At the SevenNet-l3i5+D3(BJ) (machine-learned potential) level, PbBaI (R-3m) shows a ΔE_f of -1.23 eV atom⁻¹.
According to MS-B86bl, Au4MgSr2Ge3 (C222) has a density of states within about 0.4 eV of the Fermi energy of 0.396 states/eV per atom.
According to r²SCAN, a TaAsO5(100) slab (P4/n) (13.3 Å thick film) has a valence band maximum below the vacuum level of 8.23 eV.
At the r²SCAN level, a Ru4WTa5(110) slab (P4/mmm) (6.8 Å thick film) shows a density of states within about 0.2 eV of the Fermi energy of 0.679 states/eV per atom.
At the MS1 level, Au4Ag3Al (P4/mmm) shows a density of states within about 0.4 eV of the Fermi energy of 0.268 states/eV per atom.
At the mTASK level, an isolated sheet of hafnium disulfide (HfS2) (R-3m) (3 monolayers) shows an electron effective mass m* of 0.45 m0.
At the PBEsol level, a Ni2Ir8V(100) slab (C2/m) (6.5 Å thick film) shows an E_surf of 2.91 J/m^2.
According to PBEsol, ZnAgSr (P-62m) has a density of states within about 0.4 eV of the Fermi energy of 0.614 states/eV per atom.